First-principles data

Au2Ag2SnBi (space group I4mm); DFT-r2SCAN; formation enthalpy: -0.02 eV per atom
HfV2O6 (space group C2/m, No. 12), Fe replacing vanadium, 1 in every 6 substituted; DFT-HSE06; cell length a: 10.43 Å; length of lattice vector b: 3.379 Å; unit cell dimension c: 7.075 Å; average distance from the impurity site to the 5 nearest atoms: 1.954 Å; per-atom volume change ΔV/V_0: 0.981 %